Calculated properties

## orthorhombic PdSr$_{2}$(001) slab [Pnma], Sr termination above Pd, Sr and Sr
DFT-r2SCAN results
work function Φ: 2.48 eV

## orthorhombic CuGe$_{6}$La$_{2}$(113) slab [Amm2], CuGe$_{3}$ termination above 2 La
DFT-r2SCAN results
work function Φ: 3.84 eV

## triclinic Ag$_{2}$BaSSe$_{3}$V(01-1) slab [P1], Ba termination above Se
r2SCAN+rVV10 results
work function Φ: 2.27 eV

## tetragonal AuGa$_{4}$Pt$_{3}$Sr$_{2}$(001) slab [P-4m2], a half layer of Sr termination above Pt
DFT-r2SCAN results
work function Φ: 2.35 eV

## tetragonal CrPtTi$_{2}$(101) slab [P4/mmm], a half layer of Cr termination above Ti
DFT-r2SCAN results
work function Φ: 3.77 eV

## tetragonal Cd$_{8}$Ge$_{4}$Sr$_{3}$(116) slab [I4/mmm], CdGe$_{2}$ termination above Sr$_{3}$Cd$_{6}$
DFT-r2SCAN results
work function Φ: 3.92 eV

## orthorhombic CuPrSn$_{2}$(131) slab [Cmcm], Cu termination above Sn
DFT-r2SCAN results
work function Φ: 3.98 eV

## hexagonal Ba$_{4}$NiRhZn$_{2}$(0001) slab [P-6m2], Ba termination above RhZn
r2SCAN+rVV10 results
work function Φ: 2.57 eV

## LaAu3Ge [Cm], (001) surface, ending in Au over La
DFT-r2SCAN results
work function Φ: 4.18 eV

## tetragonal NbRh(100) slab [P4/mmm], Rh termination above Nb
DFT-r2SCAN results
work function Φ: 4.14 eV

## cubic Ag$_{8}$Ca$_{19}$N$_{7}$(311) slab [Fm-3m], Ca$_{2}$Ag (out of Ca$_{7}$Ag) termination above N, N, Ag, 5 Ca (out of Ca$_{7}$Ag) and 2 N
DFT-r2SCAN results
work function Φ: 2.94 eV

## monoclinic B$_{4}$Ir$_{5}$Rh(100) slab [C2/m], 2 Ir termination above B
DFT-r2SCAN results
work function Φ: 5.47 eV